Computed values

BaCu2Mg2 (I4/mmm), under uniaxial strain of +1.5% in the [001] direction / r²SCAN+SOC / volume: 23.7 A^3/atom
AuCoTe2 (P63/mmc) / hybrid DFT (HSE06) / calculated bandgap: 0.00 eV
Mg4SeTe3 (I-42m), (001)-plane biaxial strain: +1.6%, cell clamped out of plane / DFT (r2SCAN) / εs: 7.4
AsIn2O8W (Cmmm) / DFT (PBEsol) / minimum optical phonon frequency ω_min at the Γ point (imaginary modes negative): -28.97 cm^-1
YScSeS (Pm) / MACE-MPA-0 (machine-learned potential) / heat of formation: -1.79 eV/atom
Ge4Ir3PtTi4 (P-43m) / hybrid DFT (HSE06) (remark: doubtful: it includes the strain energy of another functional's geometry) / excess enthalpy over a mechanical mixture of F-43m TiPtGe and F-43m TiIrGe: -2.694 meV per atom
K2TlInCl8 (I-4) / r²SCAN+rVV10 / excess enthalpy over a mechanical mixture of I41/a KTlCl4 and I41/a KInCl4: 0.342 meV per atom
Ta3Co4Rh (Cmmm) / r²SCAN+rVV10 / density of states within about 0.4 eV of the Fermi energy: 0.906 states/eV per atom
AlAsGa3P3 (R3m) / DFT (PBEsol) / heat of formation: -0.41 eV/atom
γ-silicon nitride, ε = +2.4% along [001], all other strain components zero / PET-OMAD-S (machine-learned potential) / E_strained − E_unstrained: 7.590 meV per atom / longitudinal stress in uniaxial tension (+) or compression (−): 11.83 GPa
Mg3Zn3SiO8 (C2/m) / DFT (PBEsol) / εs: 12.3
N4Sn2Zr (R3m) / DFT (r2SCAN) / ρ: 6.812 g/cm3 / mean nearest-neighbor separation: 2.117 Å / length of lattice vector a: 6.427 Å / unit-cell edge length c: 15.73 Å / mean radius of the first coordination shell around the tin site: 2.182 Å
cubic perovskite CsHgF3 (Pm-3m), -3.6% biaxial strain in the (111) plane, other dimensions held / DFT (PBEsol) (remark: doubtful) / orientationally averaged effective hole mass (harmonic average): 0.798 m_0
NaPd2 (Fd-3m) / HISS / volume: 18.0 A^3/atom
AuCa2NNi (P4/mmm) / hybrid DFT (HSE06) / heat of formation: -0.62 eV/atom
Ir2Nb (Cmcm) / MACE-MPA-0 (machine-learned potential) (remark: without LO-TO splitting) / highest Γ-point phonon frequency: 194 cm^-1